r2SCAN meta-GGA run on Pd2InAl [P21] finished: density = 9.10 g/cm³, cohesive energy = 4.26 eV/atom, states at Fermi level = 0.297 per eV per atom
r2SCAN Berry phase and orbital centroids run on C_B(0,0) C_B(1,0) C_B(1,1) C_N(0,-1) C_N(0,0) C_N(1,1) O_N(2,1) Be_B(1,-1) defect complex in hBN under (+3, −1)% strain finished: Stark dipole = 3.45 D